formula & symmetry & functional & result \\
\hline
cubic Hf3N4 & I-43d & r2SCAN & rms displacement along one axis at 298 K (Hf) 0.057 Å; rms displacement along one axis at 298 K (N) 0.063 Å \\
CsCl-type ScCu & - & r2SCAN & rms displacement along one axis at 298 K (Sc) 0.088 Å; rms displacement along one axis at 298 K (Cu) 0.125 Å \\